First-principles data

Task: estimate the GAM result for orthorhombic ordered In$_{0.75}$Al$_{0.25}$As$_{0.5}$Sb$_{0.5}$ (space group Pmm2, No. 25) (+3% uniaxial strain along [010]) (remark: without LO-TO splitting).
Answer: maximum zone-center phonon frequency (no LO-TO splitting) 292 cm-1

Task: estimate the vdW-DF3-opt1 result for tetragonal BaMg$_{4}$Ga$_{2}$Sn intermetallic (space group P4/mmm, No. 123).
Answer: electronic DOS in a window of about ±0.2 eV centered on the Fermi energy 0.345 states/eV per atom

Q: What does PBEsol give for La2Ru4ZnSi3 (space group P-4m2)?
A: The electronic DOS in a window of about ±0.2 eV centered on the Fermi energy is 0.476 states/eV per atom.

Task: estimate the r2SCAN result for trigonal barium vanadium palladium oxide BaV$_{2}$PdO$_{8}$ (space group P$\bar{3}$, No. 147) (+2% biaxial strain in the (11-20) plane, other dimensions held).
Answer: calculated direct gap E$_{g}$,dir 2.170 eV

Q: What does AM05 give for rhombohedral Ta$_{2}$Ti$_{3}$Mn intermetallic (space group R$\bar{3}$m, No. 166)?
A: The V/N is 15 Å³ per atom.

Task: estimate the PBE0 result for rhombohedral B$_{5}$P$_{3}$AsSb (space group R3m, No. 160).
Answer: V/N 13 Å³ per atom

Q: What does HSE06 give for cubic titanium cobalt boride TiCo$_{3}$B (space group Pm$\bar{3}$m, No. 221)?
A: The enthalpy of formation is 0.0 eV atom⁻¹.

Task: estimate the PBEsol result for tetragonal sodium lithium silver iodide NaLi$_{2}$AgI$_{4}$ (space group I$\bar{4}$2m, No. 121) (-4.5% uniaxial strain along [110]).
Answer: calculated direct gap E$_{g}$,dir 2.951 eV

Task: estimate the vdW-DF3-opt2 result for Pb4CGe3 (space group P-4m2) (+1.5% biaxial strain in the (001) plane).
Answer: V/N 29 Å³ per atom

Q: What does r2SCAN give for orthorhombic zinc aluminum indium oxide ZnAlInO$_{4}$ (space group Imma, No. 74)?
A: The static dielectric constant ε$_{0}$ is 11.

Q: What does HSE06 give for SnSe2 (space group I4/mcm) (remark: doubtful: differences from other cells or methods may come from unequal k-meshes, smearings or other settings; without LO-TO splitting)?
A: The maximum zone-center phonon frequency (no LO-TO splitting) is 275 cm-1.

Q: What does r²SCAN+SOC give for tetragonal Zn$_{3}$AgCu$_{2}$ intermetallic (space group P4/mmm, No. 123)?
A: The electronic DOS in a window of about ±0.2 eV centered on the Fermi energy is 0.237 states/eV per atom.